Computed values

Crystal, System, Functional, Remark, Initial-state O 1s core-level binding energy shift relative to the O average in the defect-free film [eV], Initial-state chemical shift of the O 1s XPS binding energy from the same atom's defect-free value [eV]
a-InGaZnO4 (cooling rate 270 K/ps), "O atom (bonded to 2 In and 2 Ga; 3.30 Å from the defect) at an O vacancy holding two H (charge +2; as one H on metal and a hydroxyl; the missing O was bonded to 1 In, 1 Ga and 2 Zn; nearest metals Ga at 1.8 Å, Zn at 2.1 Å, In at 2.3 Å, Zn at 2.5 Å and Zn at 3.3 Å)", r2SCAN meta-GGA, "not checked against measurements; a learned potential made the glass; without the cell's charged background, about 0.2 eV higher per unit of positive charge; with the core hole its sign may differ", 0.27, -0.28
non-crystalline In-Zn oxide of metal composition In:Zn = 2:1, "O atom (bonded to 3 In; 2.72 Å from the defect) at an O vacancy (charge 0; the missing O was bonded to 3 In and 1 Zn; nearest metals In at 1.7 Å, Zn at 1.8 Å, In at 2.2 Å, In at 3.0 Å and In at 3.3 Å)", r2SCAN meta-GGA, not checked against measurements; a learned potential made the glass; it may ionize in a larger cell; with the core hole its sign may differ, -0.37, 0.10
non-crystalline In-Ga oxide of metal composition In:Ga = 1:1, "O atom (bonded to 1 In and 2 Ga; to 2 In and 2 Ga without the defect; 3.41 Å from the defect) at interstitial H (charge -1; as a hydroxyl; nearest metals In at 2.6 Å, In at 2.7 Å, Ga at 2.8 Å, In at 2.8 Å and In at 3.0 Å)", r2SCAN meta-GGA, "not checked against measurements; a learned potential made the glass; the structure isn't a minimum in HSE06; metals trap two of the electrons, and in HSE06 such forms are almost never as stable as charge +1; includes a lasting rearrangement of the glass; without the cell's charged background, about 0.2 eV higher per unit of positive charge; with the core hole its sign may differ", -0.47, -0.32
a-InGaZnO (In:Ga:Zn = 3:1:2), "O atom (bonded to 1 In and 2 Ga; 2.86 Å from the defect) at an O vacancy holding one H (charge +1; as H on metal; the missing O was bonded to 1 In, 1 Ga and 2 Zn; nearest metals Zn at 2.0 Å, Zn at 2.0 Å, In at 2.5 Å, Ga at 2.9 Å and Ga at 3.2 Å)", r2SCAN meta-GGA, "not checked against measurements; a learned potential made the glass; without the cell's charged background, about 0.2 eV higher per unit of positive charge; with the core hole its sign may differ", 0.29, 0.19
a-InGaZnO (In:Ga:Zn = 4:2:3), "O atom (bonded to 2 In and 2 Zn; 2.92 Å from the defect) at interstitial H (charge +1; as a hydroxyl; nearest metals Zn at 2.3 Å, Zn at 2.4 Å, Zn at 2.8 Å, In at 2.9 Å and Zn at 2.9 Å)", r2SCAN meta-GGA, "not checked against measurements; a learned potential made the glass; without the cell's charged background, about 0.2 eV higher per unit of positive charge; with the core hole its sign may differ", -0.41, -0.08
non-crystalline In-Ga oxide of metal composition In:Ga = 2:1, "O atom (bonded to 3 In and 1 Ga; 3.22 Å from the defect) at an O vacancy (charge +2; the missing O was bonded to 3 In and 1 Ga; nearest metals Ga at 2.1 Å, In at 2.2 Å, In at 2.6 Å, In at 2.6 Å and Ga at 3.3 Å)", r2SCAN meta-GGA, "not checked against measurements; a learned potential made the glass; without the cell's charged background, about 0.2 eV higher per unit of positive charge; with the core hole its sign may differ", 0.68, 0.08
a-InGaZnO (In:Ga:Zn = 5:1:3), "O atom (bonded to 1 Ga and 2 Zn; 3.23 Å from the defect) at an O vacancy (charge +2; the missing O was bonded to 2 In and 2 Zn; nearest metals Zn at 2.3 Å, In at 2.6 Å, Zn at 2.8 Å, In at 2.8 Å and Ga at 3.1 Å)", r2SCAN meta-GGA, "not checked against measurements; a learned potential made the glass; includes a lasting rearrangement of the glass; without the cell's charged background, about 0.2 eV higher per unit of positive charge; with the core hole its sign may differ", -0.52, 0.10
a-InGaZnO (In:Ga:Zn = 1:1:2), "O atom (bonded to 1 In and 2 Ga; 3.38 Å from the defect) at interstitial H (charge +1; as a hydroxyl; nearest metals Ga at 2.3 Å, Zn at 2.4 Å, Ga at 2.7 Å, Zn at 2.9 Å and Ga at 3.6 Å)", r2SCAN meta-GGA, "not checked against measurements; a learned potential made the glass; without the cell's charged background, about 0.2 eV higher per unit of positive charge; with the core hole its sign may differ", 0.41, 0.22
a-InGaZnO (In:Ga:Zn = 2:2:1), "O atom (bonded to 2 In and 1 Ga; 3.90 Å from the defect) at interstitial H (charge -1; as H on metal; nearest metals Ga at 1.6 Å, In at 1.9 Å, Ga at 2.7 Å, Zn at 3.1 Å and Ga at 3.2 Å)", r2SCAN meta-GGA, "not checked against measurements; a learned potential made the glass; usually not the lowest form at this charge; without the cell's charged background, about 0.2 eV higher per unit of positive charge; with the core hole its sign may differ", -0.32, -0.17
a-InGaZnO (In:Ga:Zn = 10:1:1), "O atom (bonded to 4 In; 3.84 Å from the defect) at interstitial H (charge +1; as a hydroxyl; nearest metals In at 2.6 Å, In at 2.7 Å, In at 2.7 Å, Ga at 2.9 Å and In at 3.0 Å)", r2SCAN meta-GGA, "not checked against measurements; a learned potential made the glass; without the cell's charged background, about 0.2 eV higher per unit of positive charge; with the core hole its sign may differ", 0.26, -0.02
amorphous In-Ga-Zn oxide (In:Ga:Zn = 1:2:1), "O atom (bonded to 2 In, 1 Ga and 1 Zn; 2.74 Å from the defect) at an O vacancy holding two H (charge 0; as two H on metals; the missing O was bonded to 3 In; nearest metals In at 2.1 Å, In at 2.1 Å, In at 2.1 Å, Ga at 3.2 Å and Zn at 3.7 Å)", r2SCAN meta-GGA, not checked against measurements; a learned potential made the glass; with the core hole its sign may differ, -0.27, -0.18
a-InGaZnO (In:Ga:Zn = 5:1:6), "O atom (bonded to 1 In and 2 Zn; 2.84 Å from the defect) at an O vacancy (charge 0; the missing O was bonded to 4 In; nearest metals In at 1.5 Å, In at 2.1 Å, In at 2.2 Å, In at 2.6 Å and Zn at 3.7 Å)", r2SCAN meta-GGA, not checked against measurements; a learned potential made the glass; with the core hole its sign may differ, -0.16, 0.51
non-crystalline In-Zn oxide of metal composition In:Zn = 1:3, "O atom (bonded to 2 In and 2 Zn; 2.91 Å from the defect) at an O vacancy holding two H (charge 0; as two H on metals; the missing O was bonded to 2 In and 2 Zn; nearest metals Zn at 1.9 Å, Zn at 2.3 Å, In at 2.4 Å, In at 2.6 Å and Zn at 2.7 Å)", r2SCAN meta-GGA, not checked against measurements; a learned potential made the glass; includes a lasting rearrangement of the glass; with the core hole its sign may differ, -0.18, -0.09